compound	symmetry	case	functional	remark	substitution energy [eV]
BaCu2O2	I41/amd	Ni substituting for Cu, 1 in 12	r2SCAN+rVV10	-	0.43
Zr2Sn2PtS10	P-3m1	In substituting for Zr, 1 in 6	rVV10	-	4.34
Mg<sub>3</sub>Si<sub>2</sub>	P4/mbm	Ge<sub>Si</sub>, 1 in 16	DFT-HSE06	-	-0.24
Cs2Sr2AsBi	P4mm	Ge substituting for Bi, 1 in 4	r2SCAN+D3(BJ)	-	2.12
alpha-B	R-3m	Pt<sub>B</sub> (7-fold site), 1 in 48	PET-OMat-S (machine-learned potential)	-	2.86
TiNbWAl5	P4/mmm	Ta substituting for W, 1 in 4	OFR2	doubtful: it includes the strain energy of another functional's geometry	-0.96
AsIn<sub>4</sub>NP<sub>2</sub>	Pm	Si<sub>As</sub>, 1 in 4	DFT-PBEsol	-	1.41
SSn	P2<sub>1</sub>/m	Se<sub>S</sub>, 1 in 16	r2SCAN+rVV10	-	0.23
Mo<sub>4</sub>TaW<sub>3</sub>	Pmmm	Re<sub>W</sub> (site 2 of 2), 1 in 12	vdW-DF3-opt1	-	0.13
As<sub>2</sub>Ga<sub>3</sub>In<sub>3</sub>P<sub>4</sub>	P1	Ge<sub>As</sub> (site 1 of 2), 1 in 6	DFT-PBEsol	-	1.21
ordered ScSe<sub>0.5</sub>S<sub>0.5</sub>	P6<sub>3</sub>/mmc	Cl<sub>Se</sub>, 1 in 8	DFT-PBEsol	-	0.74
Sc2Rh5CuB2	P4/mbm	Fe substituting for Cu, 1 in 4	r2SCAN+rVV10	-	-0.32